DFT results

adsorbate-free Mo (110) facet, N atom (bonded to 2 C and Hf; one of 2 alike) of intact adsorbed HfCp(NMe2)3, coverage 0.89 per nm² by r²SCAN+rVV10 (remark: partly dissociated, with a bond stretched by over 18%) -> d(N–C) 1.45 Å, d(N–Hf) 2.06 Å, vertical offset Δz from the highest non-H atom of the pre-adsorption surface 3.8 Å
4H-silicon carbide, interstitial O atom complexed with a Si-on-C antisite defect, 4H polytype, charge +1, spin 1/2, on the quasi-cubic site of C, about C1 symmetry, nucleus: Si with 3 C at 1.85 to 1.90 Å, 1 O at 1.96 Å and 1 Si at 2.28 Å, 2.28 Å from the atom with the most spin by r²SCAN on HSE06 geometries (remark: this charge is never the stable one) -> spin density integrated over the atom's Voronoi cell 0.173 electrons
hafnon (hafnium orthosilicate), Fe dopant on a Hf site, in its lowest form at each charge by DFT-HSE06 (remark: not checked against measurements) -> ΔV<sub>rel</sub> (q = -2, E<sub>F</sub> = E<sub>V</sub>) 4.6 Å³, defect relaxation volume in charge state -2 at E<sub>F</sub> = E<sub>CBM</sub> -3.3 Å³
interstitial O near the interface of Hf<sub>0.5</sub>Zr<sub>0.5</sub>O<sub>2</sub>/SiO<sub>2</sub> on Si(001), 1.9 Å into the amorphous Hf0.5Zr0.5O2 from interface 3, the second interface of SiO2 with Hf0.5Zr0.5O2, bonded to 1 Hf + 1 O + 1 Zr at charge 0, bonded to 1 Hf + 1 Zr at charge -2 by DFT-HSE06 (remark: one site in one model) -> total spin magnetization in charge state 0 0.00 μ_B, O–O bond length, the shortest bond of the O atom, in charge state 0 1.453 Å, partial charge of the oxygen atom from intrinsic atomic orbitals, charge state 0 -0.40 e
cubic zinc sulphide, S-on-Zn antisite defect, charge +2, Cs symmetry, local vibrational mode: the 2nd highest of 3 found about its light atoms, mainly a stretch of S-S by DFT-r2SCAN (remark: the structure may be metastable in r2SCAN; the ground state's spin is unsure; the defect has a further local mode, which wasn't calculated; less sure, as it changed much with one k-point) -> harmonic frequency ω 419 1/cm, harmonic LVM frequency with the defect's S as S-34 instead of S-32 413 1/cm, harmonic wavenumber (³⁴S in place of ³²S at an S 2.12 Å from the defect's S) 413 cm-1
additional rhodium atom in the amorphous Sc<sub>2</sub>O<sub>3</sub> matrix, charge +1, Fermi level at mid-gap, mean over cells' lowest sites by DD-PBE0 on r²SCAN geometries (remark: not checked against measurements; a learned potential made the glass; the glass settled further in some cells) -> solution energy with a gas-phase Rh atom as reference -2.85 eV
cubic Y2O3 in Ia-3, Zr on Y's site, on the Y site with 6 O neighbours at a mean 2.28 Å, net spin 1 μB at charge 0 and 0 μB at charge -1, in a metastable form at charge 0 by DD-r²SCAN (remark: such values missed their lab check) -> lattice relaxation energy in charge state 0, starting from the relaxed structure of charge state -1 1.19 eV, Huang–Rhys factor in charge state 0, starting from the geometry of charge state -1 33, ħω_eff, charge state q = 0, along the 0/-1 configuration coordinate 31 meV, lattice relaxation energy in charge state -1, starting from the relaxed structure of charge state 0 1.04 eV, Huang–Rhys factor in charge state -1, starting from the geometry of charge state 0 32, ħω_eff, charge state q = -1, along the 0/-1 configuration coordinate 27 meV
amorphous In-Ga-Zn oxide (In:Ga:Zn = 3:1:1), O atom (bonded to 1 In, 1 Ga and 1 Zn; 2.81 Å from the defect) at an O vacancy (charge 0; the missing O was bonded to 2 In and 2 Zn; nearest metals Zn at 1.5 Å, In at 1.9 Å, In at 2.3 Å, Zn at 2.3 Å and Zn at 3.5 Å) by DFT-r2SCAN (remark: such values missed their lab check; a learned potential made the glass; it may ionize in a larger cell; the sign means little, as η is near 1) -> ¹⁷O C_Q -2.87 MHz, electric-field-gradient (EFG) asymmetry η 0.99
Zn/Rh(111) (single adatom, B step, triangular microfacet) by transition-state theory on RPBE with PBEsol's prefactor (remark: the same calculation in r2SCAN+rVV10 missed its lab check on barriers) -> rate constant k(25 °C) per path for terrace hops 6.6e+10 s⁻¹
F-transfer step from adsorbed SiF<sub>4</sub> to the Ir(100) surface, SiF<sub>4</sub>* → SiF<sub>3</sub>* + F* by rev-vdW-DF2 -> stretched Si-F bond length in the TS geometry (bond breaking) 1.69 Å, imaginary frequency of the transition state (magnitude, rigid slab) 116 1/cm, net Bader charge on the adsorbate in the activated complex -0.26 e, ΔE<sub>ZPE</sub>‡ for the forward reaction -0.04 eV
reaction Ni(tmeda)Cl2(g) + 6 [AlH(CH3)2]2(g) → NiAl3(s) + 7 Al(CH3)3(g) + 2 Al(CH3)2Cl(g) + CH3N(CH3)CH2CH2NCH2(g) + 13/2 H2(g), tmeda: tetramethylethylenediamine by optB88-vdW//rev-vdW-DF2 (remark: this method missed its lab check, putting depositions too far uphill) -> reaction energy (electronic) 2.22 eV, Δ<sub>r</sub>G at 200 °C, p<sub>i</sub> = 1 bar for every gas -5.43 eV, Δ<sub>r</sub>G at 300 °C, p<sub>i</sub> = 1 bar for every gas -6.85 eV, Δ<sub>r</sub>G at 400 °C, p<sub>i</sub> = 1 bar for every gas -8.28 eV
CH<sub>3</sub>C(CH<sub>2</sub>)N* → CH<sub>3</sub>C(CH)N* + H* step on the (101) face of Al/Cu-terminated θ-CuAl<sub>2</sub> by r²SCAN+rVV10//rev-vdW-DF2 (remark: not checked against measurements; the surface itself rearranges) -> reaction energy relative to isolated adsorbed species, without coadsorbate interactions -0.16 eV
amorphous oxide of In and Zn in the atomic ratio 1:1, O atom (bonded to 2 In and 2 Zn; 2.92 Å from the defect) at interstitial H (charge -1; as a hydroxyl; nearest metals Zn at 2.4 Å, Zn at 2.5 Å, Zn at 2.6 Å, Zn at 2.8 Å and In at 3.3 Å) by DFT-r2SCAN (remark: not checked against measurements; a learned potential made the glass; it may ionize in a larger cell; metals trap two of the electrons, and in HSE06 such forms are almost never as stable as charge +1; without the cell's charged background, about 0.2 eV higher per unit of positive charge; with the core hole its sign may differ) -> initial-state O 1s core-level binding energy shift relative to the O average in the defect-free film -0.16 eV, initial-state chemical shift of the O 1s XPS binding energy from the same atom's defect-free value -0.07 eV
In-site-doped In<sub>2</sub>O<sub>3</sub> (Ia-3) with [Se]/([Se] + [In]) = 3.12% (9.5×10²⁰ cm⁻³), periodic array of neutral dopants, site beside 6 O, at the undoped r2SCAN lattice, site symmetry 1, no spin-orbit coupling by HSE06 on r²SCAN geometries (remark: not checked against measurements; another form is close in energy, and other methods may prefer it) -> ΔE<sub>V</sub> on doping (host-core aligned) -0.029 eV, Bloch character retained by the valence band edge 86 %, selenium character of the valence band edge 0.1 %, CBM energy of the doped crystal relative to the pristine CBM, after alignment at the host cores 0.057 eV, retained spectral weight at the conduction band minimum (CBM) 85 %, Se-projected weight of the conduction-band edge 2.8 %
near-interface hydrogen interstitial in a-Al<sub>2</sub>O<sub>3</sub>/ML-WSe<sub>2</sub>, 0.4 Å into the monolayer WSe2 from interface 2, bonded to 1 O at charge +1, bonded to 2 Al at charge -1 by HSE06+D3(BJ) (remark: one site in one model; its depth differs with its charge; this method missed its lab check; includes rebonding) -> configuration coordinate displacement ΔQ for the +1/-1 transition 8.9 amu^½ Å
P6₃mc phase of AlN with 1.39% of its aluminum atoms replaced by tin (6.7×10²⁰ cm⁻³), periodic array of neutral dopants, at the undoped r2SCAN lattice, no spin-orbit coupling by DFT-r2SCAN (remark: not checked against measurements; one dopant per cell can't show mixed charge states) -> number of free carriers per dopant atom in the host bands 0.00
Ag diffusion along the Cu(111)/Si-terminated 3C-SiC(111) coincidence interface, matched at 13:9 surface cells, rotated by 13.9°, SiC strained by -1.4% and -1.4% by DFT-PBEsol (remark: the same calculation in r2SCAN missed its lab check; an idealized interface) -> energy barrier for migration along [-101] of the pair formed by Ag on a Cu site and a Cu vacancy 0.74 eV, energy barrier for migration along [1-21] of the pair formed by Ag on a Cu site and a Cu vacancy 0.74 eV
clean, dimerized Si<sub>0.5</sub>Ge<sub>0.5</sub>(100) with p(2x2) dimer buckling, C atom (bonded to 2 F and C, and to Si of the surface) of intact adsorbed hexafluorobutadiene, coverage 0.82 per nm² by HSE06 ΔSCF on r²SCAN+rVV10 geometries (remark: its lab check passed, but had no case like this; one random arrangement of the alloy) -> C 1s core-level binding energy (CLBE, from the surface's pre-adsorption vacuum level, aligned to one measured peak) 293.66 eV
wurtzite ZnO in P63mc, Ag on Zn's site next to Ga on Zn's site, charge +1, spin 1/2, about C1 symmetry, nucleus: Ag with 4 O at 2.08 to 2.43 Å, part of the defect and with the most spin by PBEsol on HSE06 geometries (remark: transition-metal guests' couplings missed their lab check; the orbital term is left out, and may be large) -> a<sub>iso</sub>(¹⁰⁷Ag) 9.21 MHz, anisotropic ¹⁰⁷Ag hyperfine constant b (A<sub>∥</sub> = a + 2b) 20.7 MHz
the reaction Ni(dmap)2(g) + 2 Al(CH3)3(g) + H2(g) → Ni(s) + 2 Al(dmap)(CH3)2(g) + 2 CH4(g), dmap: 1-dimethylamino-2-propoxide by rev-vdW-DF2 (remark: this method missed its lab check, putting depositions too far uphill) -> reaction energy (electronic) -5.41 eV, Δ<sub>r</sub>G at 200 °C, p<sub>i</sub> = 1 bar for every gas -4.93 eV, Δ<sub>r</sub>G at 300 °C, p<sub>i</sub> = 1 bar for every gas -4.87 eV, Δ<sub>r</sub>G at 400 °C, p<sub>i</sub> = 1 bar for every gas -4.81 eV
TiSi in Pnma, rearranged defect that replaces one Ti with B by DFT-r2SCAN (remark: not checked against measurements) -> formation energy relative to that of interstitial B next to a vacancy of Ti -0.21 eV
bare TiN(100), reaction SiH2I2 → SiH2I* + I* (dissociative adsorption), 1.16 nm² cell by rev-vdW-DF2//r²SCAN+rVV10 (remark: not checked against measurements; its electronic state is in doubt) -> pre-reaction adsorption energy, negative when bound -2.18 eV, ΔE<sub>rxn</sub> from the separated reactants to the product -2.14 eV
cubic Sc2O3 in Ia-3, N on O's site next to a vacancy of Sc, charge -3, C1 symmetry by HSE06 at r²SCAN's lattice (remark: the defect has a further local mode, which wasn't calculated) -> mean separation of the defect's nitrogen atom from 3 neighbouring scandium atoms 2.098 Å
β-Si<sub>3</sub>N<sub>4</sub>(10-10) termination carrying 4.5 NH<sub>2</sub> + 4.5 NH per nm², Al atom (bonded to 2 C and Cl, and to N of the surface) of intact adsorbed AlMe2Cl, coverage 0.76 per nm² by r²SCAN ΔSCF on r²SCAN+rVV10 geometries (remark: not checked against measurements) -> Al 2p3/2 BE shift from the vapor-phase Me2AlCl value for Al with bonds to 2 C and Cl -2.83 eV, Al 2p3/2 initial-state shift with respect to Al bound to 2 C and Cl in the gas-phase AlMe2Cl molecule -1.59 eV, ΔE<sub>FS</sub> for Al 2p3/2 relative to Al bonded to 2 C and Cl in gaseous AlMe2Cl -1.24 eV